compound  space group  system  functional  remark  result
Ca-doped tetragonal (P42/nmc) HfO$_{2}$ with Ca on 6.25% of cation sites and compensating vacancies on 3.12% of O sites  -  clamped to the polar phase's (001) plane at -2% biaxial strain, in its own lowest orientation, one quasi-random Hf30Ca2O62 cell  r2SCAN+rVV10  the tetragonal cell is distorted, and is tetragonal only on average  mass density 10.257 g cm⁻³; effective infrared-active mode frequency 287 cm⁻¹
O-doped wurtzite AlN with O on 6.25% of anion sites and charge-compensating vacancies on 2.08% of cation sites  -  stress-free, Al47N45O3 cell  r2SCAN+rVV10  -  mass density 3.253 g cm⁻³; effective polar phonon frequency normal to the c axis 679 cm⁻¹; effective polar phonon frequency parallel to c 602 cm⁻¹
monoclinic (P21/c) Hf0.75Zr0.25O2 with uncompensated vacancies on 6.25% of the O sites  -  stress-free, one quasi-random Hf24Zr8O60 cell  r2SCAN+rVV10  -  mass density 9.090 g cm⁻³; effective infrared-active mode frequency 354 cm⁻¹
Ti-alloyed polar Pca2₁ Hf$_{0.5}$Zr$_{0.5}$O$_{2}$ with Ti on 25% of cation sites  -  stress-free, one quasi-random Hf12Zr12Ti8O64 cell  r2SCAN+rVV10  -  mass density 7.445 g cm⁻³; effective infrared-active mode frequency 270 cm⁻¹
vacancy-compensated La-doped ZrO$_{2}$ (monoclinic, P21/c) with 6.25% La on cation sites and 1.56% vacancies on O sites  -  clamped to the polar phase's (111) plane at +1% biaxial strain, in its own lowest orientation, one quasi-random Zr30La2O63 cell  r2SCAN+rVV10  -  mass density 6.112 g cm⁻³; effective infrared-active mode frequency 326 cm⁻¹
wurtzite AlN with Sc on 16.7% of the cation sites, with the dopants filling adjacent basal planes in turn  -  stress-free, Al40Sc8N48 cell  r2SCAN+rVV10  -  mass density 3.325 g cm⁻³; effective polar phonon frequency normal to the c axis 638 cm⁻¹; effective polar phonon frequency parallel to c 586 cm⁻¹
solid Zr(C7H14NO)4 (C7H14NO has SMILES CC(C)N=C([O-])C(C)C)  -  molecular crystal, space group P-1, 4 formula units per primitive cell  rev-vdW-DF2  -  ρ 1.255 g cm⁻³
wurtzite Al0.67Sc0.33N with B on 8.33% of the cation sites  -  (0001) film at +1% biaxial strain, one quasi-random Al28Sc16B4N48 cell  r2SCAN+rVV10  -  mass density 3.355 g cm⁻³; effective polar phonon frequency normal to the c axis 597 cm⁻¹; effective polar phonon frequency parallel to c 416 cm⁻¹
solid Ga(C6H15Sb)(tBu)3 (C6H15Sb has SMILES C[CH2][Sb]([CH2]C)[CH2]C)  -  molecular crystal, space group P21/c, 4 formula units per primitive cell  rev-vdW-DF2  -  ρ 1.400 g cm⁻³; unique-axis cell parameter 9.491 Å
Al1 Mo3  Pm-3n  random distribution of aluminum vacancies, 12.0 per 100 lattice sites, or 48% of the Al sites  PBEsol  -  ρ 8.94 g cm⁻³; volume dilatation referred to a perfect lattice of as many sites (uncertain by no less than 0.5 percentage points) -5.2 %
tetragonal (P42/nmc) HfO2 with La on 6.25% of the cation sites and Ta on 6.25% of the cation sites  -  clamped to the polar phase's (001) plane at -2% biaxial strain, in its own lowest orientation, one quasi-random Hf28La2Ta2O64 cell  r2SCAN+rVV10  the tetragonal cell is distorted, and is tetragonal only on average  mass density 10.246 g cm⁻³; effective infrared-active mode frequency 250 cm⁻¹
Ir1 Si1  Pnma  random substitution of silicon by iridium, 3.0 per 100 lattice sites, or 6% of the Si sites  PBEsol  a cell changed shape, which a film might not allow  ρ 13.4 g cm⁻³; volume dilatation referred to a perfect lattice of as many sites (uncertain by no less than 0.5 percentage points) 1.4 %
solid Si6O7Cl10 (SMILES Cl[Si]1(Cl)O[Si](Cl)(Cl)O[Si]2(Cl)O[Si](Cl)(Cl)O[Si](Cl)(Cl)O[Si](Cl)(O1)O2)  -  molecular crystal, space group P21/m, 2 formula units per primitive cell  rev-vdW-DF2  -  ρ 2.122 g cm⁻³; unique-axis cell parameter 20.708 Å
solid Pt(C5H7O2)2  -  molecular crystal, space group P-1, 1 formula unit per primitive cell  rev-vdW-DF2  -  ρ 2.410 g cm⁻³; lowest zone-centre optical phonon wavenumber 57 cm⁻¹
wurtzite ZnO with Mg on 33.3% of the cation sites  -  (0001) film at -1% biaxial strain, one quasi-random Zn32Mg16O48 cell  r2SCAN+rVV10  -  mass density 4.843 g cm⁻³; effective polar phonon frequency normal to the c axis 448 cm⁻¹; effective polar phonon frequency parallel to c 422 cm⁻¹
Ce-alloyed polar Pca2₁ ZrO$_{2}$ with Ce on 12.5% of cation sites  -  (111) film at +2% biaxial strain, one quasi-random Zr28Ce4O64 cell  r2SCAN+rVV10  -  mass density 6.022 g cm⁻³; effective infrared-active mode frequency 266 cm⁻¹
polar orthorhombic (Pca21) HfO$_{2}$ with Mn on 3.12% of the cation sites and compensating vacancies on 1.56% of the O sites  -  stress-free, one quasi-random Hf31MnO63 cell  r2SCAN+rVV10  -  mass density 10.331 g cm⁻³; effective infrared-active mode frequency 309 cm⁻¹
vacancy-compensated Ga-doped ZrO$_{2}$ (monoclinic, P21/c) with 12.5% Ga on cation sites and 3.12% vacancies on O sites  -  clamped to the polar phase's (001) plane at -2% biaxial strain, in its own lowest orientation, one quasi-random Zr28Ga4O62 cell  r2SCAN+rVV10  -  mass density 5.925 g cm⁻³; effective infrared-active mode frequency 352 cm⁻¹
Al3 Ta1  I4/mmm  random distribution of tantalum vacancies, D022 structure, 6.2 per 100 lattice sites, or 25% of the Ta sites  PBEsol  -  ρ 5.82 g cm⁻³; volume dilatation referred to a perfect lattice of as many sites (uncertain by no less than 0.5 percentage points) -0.9 %
vacancy-compensated Nd-doped Hf$_{0.5}$Zr$_{0.5}$O$_{2}$ (monoclinic, P21/c) with 12.5% Nd on cation sites and 3.12% vacancies on O sites  -  stress-free, one quasi-random Hf14Zr14Nd4O62 cell  r2SCAN+rVV10  -  mass density 7.758 g cm⁻³; effective infrared-active mode frequency 328 cm⁻¹
Al1 Ti1  P4/mmm  O atoms dispersed at random in the lattice interstices, 2.9 per 100 lattice sites  PBEsol  -  ρ 3.94 g cm⁻³; volume dilatation referred to a perfect lattice of as many sites (uncertain by no less than 0.5 percentage points) 1.1 %
amorphous Ta50C25N25  -  without spin  RPBE on rescaled r2SCAN cells  not checked against measurements; a learned potential made the glass  mass density 12.90 g cm⁻³
6.25 cat.% Gd + 3.12 cat.% Ce co-doped tetragonal ZrO$_{2}$ (P42/nmc) with compensating O vacancies on 1.56% of O sites  -  stress-free, one quasi-random Zr29Gd2CeO63 cell  r2SCAN+rVV10  -  mass density 6.263 g cm⁻³; effective infrared-active mode frequency 228 cm⁻¹
Zn and Hf co-doped wurtzite AlN (16.7% and 16.7% of cation sites, respectively)  -  stress-free, one quasi-random Al32Zn8Hf8N48 cell  r2SCAN+rVV10  -  mass density 5.337 g cm⁻³; effective polar phonon frequency normal to the c axis 592 cm⁻¹; effective polar phonon frequency parallel to c 480 cm⁻¹